At the revTPSS level, SnSi3O8 in C2 shows a calculated direct gap E$_g$,dir of 4.116 eV.
According to HSE06+D3, C$_4$H$_3$N$_3$ in #7 (uniaxial strain ∥ [001]: +4.5%) has a calculated direct gap E$_g$,dir of 5.665 eV, a strain energy of 2.713 meV per atom and a uniaxial tensile stress (negative in compression) of 1.694 GPa.
According to r2SCAN meta-GGA, Zr$_2$N$_2$Te in #71 has a calculated direct gap E$_g$,dir of 0.872 eV.
At the SCAN level, ZrLi$_2$Na$_2$S$_2$O$_2$ in #12 shows a calculated direct gap E$_g$,dir of 2.123 eV.
According to HSE06+D3(BJ), C2Cl4N3P in Cmcm has a calculated direct gap E$_g$,dir of 4.889 eV.
At the MN12-SX level, B$_3$AlNP$_3$ in #38 shows a calculated direct gap E$_g$,dir of 1.112 eV.
At the HSE06 hybrid DFT level, ordered Pb$_2$Cu$_2$Te$_{0.5}$S$_{0.5}$Se$_2$ in #2 ((100) in-plane biaxial strain of +2.4%) shows a calculated direct gap E$_g$,dir of 0.853 eV.
According to GGA-PBEsol, AlSiO$_3$ in #162 ((0001) in-plane biaxial strain of +1%) has a calculated direct gap E$_g$,dir of 5.112 eV.
According to HSE12, In$_2$MgSiN$_4$ in #121 ((001) in-plane biaxial strain of +2.4%) has a calculated direct gap E$_g$,dir of 3.020 eV.
At the mBEEF level, ordered CdS$_{0.25}$Se$_{0.5}$Te$_{0.25}$ in #115 shows a calculated direct gap E$_g$,dir of 1.089 eV.
According to LAK, LiYBaTe$_3$ in #11 (in the unit cell of BaYLiSe$_3$) has a calculated direct gap E$_g$,dir of 0.872 eV.
According to rMGGAC, SrPbPBr in Pmm2 has a calculated direct gap E$_g$,dir of 1.630 eV.
At the r2SCAN meta-GGA level, ordered Pb$_2$CdTe$_{2.5}$Se$_{0.5}$ in #12 ((001) in-plane biaxial strain of -3%) (remark: doubtful: the gap is so narrow that the bands may be crossed or inverted) shows a calculated direct gap E$_g$,dir of 0.483 eV.
At the MS1 level, KAg3CdC6N6 in P312 (+1.5% biaxial strain in the (0001) plane, other dimensions held) shows a calculated direct gap E$_g$,dir of 2.879 eV.
At the HSE06+D3(BJ) level, TiSe3 in Cmcm (+2.4% biaxial strain in the (010) plane, other dimensions held) shows a calculated direct gap E$_g$,dir of 0.723 eV.
According to SCAN+rVV10, AlKTe$_2$ in #71 has a calculated direct gap E$_g$,dir of 1.930 eV.
At the HSE06 hybrid DFT level, ordered In$_{0.5}$Al$_{0.5}$P$_{0.5}$As$_{0.5}$ in #156 (+3% strain along the [1$\bar{1}$00] axis, no transverse cell relaxation) shows a calculated direct gap E$_g$,dir of 1.402 eV, a hole effective mass m$_h$* harmonically averaged over directions of 0.230 m₀, a strain energy of 8.066 meV per atom and a uniaxial tensile stress (negative in compression) of 3.555 GPa.
According to GGA-PBEsol, PbCsH in #11 has a calculated direct gap E$_g$,dir of 0.372 eV.
At the DD-RSH-CAM level, SnCdNaKS$_4$ in #82 (strained +1.5% in shear between [100] and [001]) shows a calculated direct gap E$_g$,dir of 3.790 eV.
According to HSE06 hybrid DFT, SrH$_2$S$_2$ in #164 has a calculated direct gap E$_g$,dir of 4.858 eV.
At the r2SCAN meta-GGA level, BaCaCdSb2 in Cmc21 shows a calculated direct gap E$_g$,dir of 0.877 eV.
At the rev-vdW-DF2 level, ZnPbO$_2$ in #99 (in the unit cell of SnZnO$_2$) shows a calculated direct gap E$_g$,dir of 1.216 eV.
According to DFT-LDA, SnPbS$_2$ in #38 ((001) in-plane biaxial strain of +1%) (remark: doubtful: the k-points may have missed a band edge, or a crossing of bands) has a calculated direct gap E$_g$,dir of 1.071 eV.
According to vdW-DF, Al$_4$Ga$_2$Sb$_5$P in #156 has a calculated direct gap E$_g$,dir of 0.168 eV.